At the harmonic transition-state theory on RPBE//rev-vdW-DF2 level, the elementary step CHCC* + * → CH* + C2* on Si-terminated NbSi2(10-12) (remark: the surface itself rearranges) shows a log10 of the forward rate constant in s⁻¹ (200 °C) of -1.7, a log10 of the forward rate constant in s⁻¹ (300 °C) of 0.8 and a log10 of the forward rate constant in s⁻¹ (400 °C) of 2.6.
At the rev-vdW-DF2//r²SCAN+rVV10 level, the etch step (*O)2SiF(OH) + HF(g) + HF(g) → (*O)SiF2(OH) + *OH + HF(g) (HF breaking the Si-O back bond, with a second HF as the proton's relay) on amorphous SiO2 with 4.1 OH per nm² (at a site where one Si atom starts bonded to F at 1.59, O at 1.59, O at 1.61, O at 1.63 Å, 1.45 nm² cell) (remark: r2SCAN+rVV10 missed its lab check on barriers; a better way to the gas may need less; one patch of a glass that a learned potential made; one site of one small amorphous model; the reference surface relaxed to a lower form; the surface is metastable, as it has a lower form) shows an overall barrier (largest rise from any state to a later one, desorption included) of 0.87 eV.
At the r²SCAN ΔSCF on r²SCAN+rVV10 geometries level, a surface Rh atom (bonded to 9 Rh, and to N and Si of the adsorbate; 0.1 Å above the adsorbate-free surface's top heavy atom) beside reacted SiH2(NMe2)2 (split into C4H12N2Si (on Rh) and 2 × H (on Rh)) on bare Rh(111) surface (1.01 nm⁻² coverage) (remark: its lab check passed, but had no case like this; other products may be lower) shows a core-level Rh 3d5/2 binding energy (from the Fermi level, calibrated to one measured line) of 307.21 eV, a core-level Rh 3d5/2 binding-energy shift (relative to the substrate's own line) of -0.01 eV, an initial-state part of the Rh 3d5/2 shift (relative to the substrate's own line) of -0.18 eV and a final-state (screening) part of the Rh 3d5/2 shift (relative to the substrate's own line) of 0.17 eV.
At the r²SCAN+rVV10 level, a surface Ni atom (bonded to 6 Al and 4 Ni, and to W of the adsorbate; 0.2 Å below the adsorbate-free surface's top heavy atom) beside intact adsorbed WCl5 on clean (110)-oriented NiAl surface (1.08 nm⁻² coverage) shows a shortest bond length Ni-Al of 2.40 Å, a longest bond length Ni-Al of 2.50 Å, a shortest bond length Ni-Ni of 2.75 Å, a longest bond length Ni-Ni of 2.93 Å and a bond length Ni-W (to the adsorbate) of 2.43 Å.
At the B2GP-PLYP-D3(BJ)//ωB97X-D3(BJ) level, the ionizing electron–Sn(O2CH)2 collision in the gas phase that yields the Sn(O2CH) cation, a neutral O2CH fragment and 2 free electrons (remark: not checked against measurements) shows a thermochemical threshold energy at 0 K of 11.27 eV.
At the a collision-limit estimate on CCSD(T)//PBE0-D3(BJ) level, the gas-phase reaction Ag(acnac) → Ag + acnac (acnac: 4-methylamino-3-penten-2-onato) (remark: not checked against measurements) shows a log10 of an upper bound on the high-pressure rate constant in s⁻¹ (200 °C) of -7.5, a log10 of an upper bound on the high-pressure rate constant in s⁻¹ (300 °C) of -3.2 and a log10 of an upper bound on the high-pressure rate constant in s⁻¹ (400 °C) of -0.2.
At the harmonic transition-state theory on optB88-vdW//rev-vdW-DF2 level, the step c-[C(CH3)(SiCl3)CHCHCHCH](ad) → c-[C(CH3)(SiCl2)CHCHCHCH](ad) + Cl(ad) on the Si-terminated (011) facet of PtSi (b < a < c) (remark: the same calculation in rev-vdW-DF2 missed its lab check on barriers) shows a log10 of the forward rate constant in s⁻¹ (200 °C) of 1.0, a log10 of the forward rate constant in s⁻¹ (300 °C) of 3.3, a log10 of the forward rate constant in s⁻¹ (400 °C) of 4.8, a log10 of the backward rate constant in s⁻¹ (300 °C, per site at unit coverages) of -8.9 and a log10 of the reaction probability per collision from the gas (300 °C) of -0.7.
According to r2SCAN, zirconium boride (ZrB2) [P6/mmm] (AlB2-type crystal, [2-1-10] shear loading on (0001), cell otherwise free to relax) (remark: past the first instability in r2SCAN) has a distance between the Zr-B neighbours that the load stretches most (at 24.5% shear strain) of 2.921 Å, a distance between the Zr-B neighbours that the load stretches most (at 28% shear strain) of 2.984 Å, a distance between the Zr-B neighbours that the load stretches most (at 31.5% shear strain) of 3.049 Å and a distance between the Zr-B neighbours that the load stretches most (at 35% shear strain) of 3.114 Å.
At the scalar-relativistic r²SCAN level, the neon–zirconium neutral-atom pair in isolation (lowest electronic state found, classical scattering, repulsive part of the potential, vs. center-of-mass energy) (remark: not checked against measurements) shows a momentum-transfer cross section (at 100 eV) of 3.09 Å², a momentum-transfer cross section (at 300 eV) of 1.77 Å², a momentum-transfer cross section (at 1000 eV) of 0.896 Å² and a momentum-transfer cross section (at 3000 eV) of 0.407 Å².
At the rev-vdW-DF2 level, an ordered monolayer of C6H6O (R-OH → RO* + ½ H2, R = phenyl) on bare Cu(111) (remark: not checked against measurements; a small difference, which magnifies errors) shows a reaction energy per added molecule (on going from 3.64 to 4.55 per nm², negative if favourable) of -0.8 eV and a reaction energy per added molecule (on going from 4.55 to 5.21 per nm², negative if favourable) of 0.8 eV.
According to r2SCAN, oxygen interstitial (O_i) in a-In-Ga-Zn-O with In:Ga:Zn = 1:3:6 (charge -2, as an oxide ion, with O bonded to Ga at 1.85 Å, Ga at 1.88 Å, Zn at 1.96 Å) (remark: a learned potential made the glass) has a highest harmonic wavenumber of the defect's atoms, with the host held of 686 cm-1 and a Bader charge of that O of -1.32 e.
At the HSE06 on r²SCAN+rVV10 geometries level, a free-standing (100) film of 6 cation layers cut from antipolar orthorhombic (Pbca) Hf0.5Zr0.5O2 (indexed on a 10.0 × 5.2 × 5.1 Å cell, Hf and Zr in alternate planes, with 1 × (O replaced by NH) on each face per 27 Å² cell) (remark: not checked against measurements) shows a surface energy (mean of both faces, relative to the crystal and free NH3 and H2O at 0 K) of 2.5 J/m², an energy relative to the bulk monoclinic (P21/c) phase and free NH3 and H2O at 0 K of 749.4 meV per cation, an energy of the crystal that it was cut from relative to the bulk monoclinic (P21/c) phase of 55.4 meV per cation and an energy change from the bare film (per O replaced by NH, taking up NH3 and giving off H2O, negative if favorable) of 1.113 eV.
According to transition-state theory on rev-vdW-DF2//r²SCAN+rVV10, the reaction [C4H7O]* + Ru(PhEt)(Et-chd) → [C4H7O]Ru(PhEt)* + Et-chd (Ru(PhEt)(Et-chd) = (1-ethyl-1,4-cyclohexadiene)(ethylbenzene)ruthenium) at a full inhibitor layer of butanal (bound by butanal → C4H7O* + ½ H2; 5.6 per nm²) on clean TiN (100) facet (1.78 nm² periodic slab, gas held at 10 Pa) (remark: not checked against measurements; from a constrained structure, not a true saddle; its electronic state is in doubt; the final products' energy is unknown; with estimated vibrations) has a log10 of the net rate per site in s⁻¹, ignoring competing reactions (150 °C) of -59.2, a log10 of the net rate per site in s⁻¹, ignoring competing reactions (250 °C) of -48.2 and a log10 of the net rate per site in s⁻¹, ignoring competing reactions (350 °C) of -40.6.
At the HSE06 level, a manganese dopant on a gallium site (MnGa) in wurtzite GaN (net spin moment: 2 μB for charge +2, 3 μB for charge +1) (remark: such values missed their lab check) shows a relaxation energy (charge +2, from the geometry of charge +1) of 0.64 eV, a Huang Rhys factor (charge +2, from the geometry of charge +1) of 11, an effective phonon energy (charge +2, along the +2/+1 configuration coordinate) of 52 meV, a relaxation energy (charge +1, from the geometry of charge +2) of 0.76 eV, a Huang Rhys factor (charge +1, from the geometry of charge +2) of 14 and an effective phonon energy (charge +1, along the +2/+1 configuration coordinate) of 52 meV.
At the transition-state theory on ωB97M-V//PBE0-D3(BJ) level, the gas-phase reaction AlH2(tBu) → AlH + isobutane (remark: not checked against measurements) shows a log10 of the high-pressure rate constant in s⁻¹ (200 °C) of -14.2, a log10 of the high-pressure rate constant in s⁻¹ (300 °C) of -9.4 and a log10 of the high-pressure rate constant in s⁻¹ (400 °C) of -6.1.
At the HSE06-D3//r²SCAN+rVV10 level, SiH3Cl adsorbed on hydroxylated m-HfO2(-111), 2.3 terminal + 2.3 bridging OH nm⁻² (coverage 0.76 per nm², reacted: split into SiH3 (on Hf and O) and Cl (on Hf), 1 Si-Cl bond opened) (remark: not checked against measurements; other products may be lower) shows a reactive adsorption energy from the gas (negative if exothermic) of -1.99 eV.
At the r2SCAN level, substitutional As on the Si sublattice at the Σ5 (310)/[001] STGB in fluorite NiSi2 (preferred segregation site, areal solute density 1/0.92 nm⁻²) shows a shortest As-Ni distance from the solute of 2.27 Å, a shortest As-Si distance from the solute of 2.41 Å, a Bader charge of the As solute of -0.75 e and a Voronoi volume of the As solute of 17.1 Å³.
At the optB88-vdW//rev-vdW-DF2 level, scission of surface-bound CHCHCH into surface-bound C2H2 and CH on the Al/Ir termination of IrAl(110) (remark: the same calculation in rev-vdW-DF2 missed its lab check; a much lower path may exist) shows an activation barrier from the adsorbed reactant of 1.47 eV.
At the HSE06 ΔSCF on r²SCAN geometries level, a fluorine dopant on an oxygen site (FO) in indium gallium zinc oxide (InGaZnO4) [P2/m] (Ga and Zn ordered in rows, charge +1, on the O site with 1 Zn at 1.98 Å and 3 In at 2.15 to 2.17 Å, atom: Zn with 4 O at 1.94 to 2.15 Å and 1 F at 2.15 Å, 2.2 Å from the defect) (remark: such values missed their lab check, which had only other elements) shows a core-level Zn 2p binding-energy shift (relative to the perfect crystal) of 0.58 eV.
At the r2SCAN level, polar orthorhombic (Pca21) ZrO2 with In on 6.25% of the cation sites and Nb on 6.25% of the cation sites (unstressed, one Zr28In2Nb2O64 SQS, uniform polarization inversion, SA-type oxygen displacement across the cation planes, Pbcm structure on the path) (remark: the same calculation in r2SCAN+rVV10 missed its lab check; real films switch at far lower fields) shows an intrinsic coercive field from the path's steepest slope (forward) of 14.3 MV/cm and an intrinsic coercive field from the path's steepest slope (backward) of 13.9 MV/cm.
According to ωB97M-V//ωB97X-D3(BJ), the reactant complex of the gas-phase abstraction CuCl + SiCl3 → Cu + SiCl4 (calculated as a doublet) (remark: not checked against measurements) has an enthalpy at 298 K relative to the separated reactants of -119.0 kJ/mol.
At the unimolecular rate theory on PBE0-D3(BJ) level, gaseous Rh(CH2CHCH2)3 (partial pressure 10 Pa in 100 Pa of N2) (remark: the same calculation in ωB97M-V missed its lab check on main-group rates; faster routes may be missing) shows a log10 of the total one-step unimolecular decomposition rate in s⁻¹ (100 °C) of -8.3, a log10 of the total one-step unimolecular decomposition rate in s⁻¹ (200 °C) of -2.3, a log10 of the total one-step unimolecular decomposition rate in s⁻¹ (300 °C) of 1.6, a log10 of the total one-step unimolecular decomposition rate in s⁻¹ (400 °C) of 4.2 and a temperature at which the total one-step unimolecular decomposition rate reaches 0.01 s⁻¹ of 205 °C.
According to HSE06 ΔSCF, the mean line of the regular In atoms inside the In0.5Al0.5As in a stack of coherently strained In0.5Al0.5As on In0.5Ga0.5As(001) (remark: one small model of the interface; the alloy is an ordered stand-in; includes this model's interface dipole) has a core-level In 3d binding-energy shift (relative to the mean line inside the In0.5Ga0.5As) of 0.08 eV.
At the LAK on r²SCAN geometries level, an O atom (neighbours Ga at 1.85 Å (which has 3 O), Ga at 1.85 Å (4 O), Zn at 1.99 Å (4 O); 3.13 Å from the defect) at an O vacancy (charge +1; the missing O was bonded to 1 Ga and 2 Zn; nearest metals Ga at 1.8 Å, Zn at 2.0 Å, Zn at 2.3 Å, Zn at 3.1 Å and Zn at 3.1 Å) in amorphous 1:1:4 indium-gallium-zinc oxide (remark: not checked against measurements; a learned potential made the glass; this form is never the stable one in HSE06) shows an isotropic ¹⁷O hyperfine coupling of -45.2 MHz, a principal ¹⁷O hyperfine value (smallest in size) of -34.8 MHz, a principal ¹⁷O hyperfine value (middle in size) of -35.2 MHz and a principal ¹⁷O hyperfine value (largest in size) of -65.6 MHz.
According to LAK + Boltzmann transport with a constant mean free path, lead niobium sulfide (PbNbS2) [P63/mmc] (structure optimized with r2SCAN) (remark: the same calculation in r2SCAN missed its lab check; so anisotropic that a polycrystal's value can lie far from the mean) has an ordinary weak-field Hall coefficient at 295 K (negative if electron-like) (field along a) of 11.0 ×10⁻¹⁰ m³/C, an ordinary weak-field Hall coefficient at 295 K (negative if electron-like) (field along c) of 7.23 ×10⁻¹⁰ m³/C and an ordinary weak-field Hall coefficient at 295 K (negative if electron-like) (averaged over directions) of 9.74 ×10⁻¹⁰ m³/C.
According to r2SCAN, the Σ37 (743)[-111] symmetric tilt grain boundary in bcc Nb (remark: may depend on the cell's size) has a radius of the largest interstitial hole, to the nearest nucleus of 2.01 Å.
According to r²SCAN-D4//ωB97X-D3(BJ), the gas-phase dissociative electron attachment e⁻ + RhCp(C2H4)2 → RhCp(C2H4)⁻ + C2H4 (remark: not checked against measurements) has a thermochemical threshold energy at 0 K of 0.77 eV.
According to PBE0-D3(BJ)//ωB97X-D3(BJ), the S⁺ + As + 2e⁻ channel in the electron ionization of gas-phase AsS (remark: not checked against measurements) has a thermochemical threshold energy at 0 K of 14.40 eV.
At the harmonic transition-state theory on rev-vdW-DF2 level, *CH3CCH2 → *CH2CCH2 + *H over Co(0001) (remark: this method missed its lab check on barriers) shows a log10 of the forward rate constant in s⁻¹ (200 °C) of 8.4, a log10 of the forward rate constant in s⁻¹ (300 °C) of 9.2 and a log10 of the forward rate constant in s⁻¹ (400 °C) of 9.8.
According to RPBE on rescaled r²SCAN geometries (VASP), substitutional Se on the Ru site at the (111) intrinsic stacking fault in Ru [Fm-3m] (vs. its position in the bulk host) (remark: not checked against measurements; the reference site may not be converged) has a site energy (1.1 Å from the fault's middle, in hexagonal stacking) of 0.615 eV, a site energy (3.2 Å from the fault's middle, in cubic stacking) of 0.214 eV and a site energy (5.4 Å from the fault's middle, in cubic stacking) of -0.016 eV.
According to r²SCAN+rVV10, aluminum (110) surface, bare before adsorption, with 8.9 × 10¹⁴ S atoms/cm² adsorbed (lateral cell area of 0.90 nm²) (remark: a rebuilt layer, which a real surface needn't reach; from a provisional projection) has a mean ICOHP of the intact back bonds to Al before the modification (surface Al bonded to 3 S of the added atoms) of -2.18 eV and a mean ICOHP of the intact back bonds to Al after the modification (surface Al bonded to 3 S of the added atoms) of -1.54 eV.
According to LAK on r²SCAN geometries, an O atom (bonded to 2 In and 2 Ga; to 1 In and 2 Ga without the defect; 2.84 Å from the defect) at an O vacancy (charge 0; the missing O was bonded to 3 In and 1 Ga; nearest metals Ga at 1.5 Å, In at 1.8 Å, In at 2.4 Å, In at 3.3 Å and Ga at 3.3 Å) in a-In-Ga-O (cation ratio In:Ga = 3:1) (remark: such values missed their lab check; a learned potential made the glass) has a quadrupole coupling C_Q of ¹⁷O of 3.39 MHz.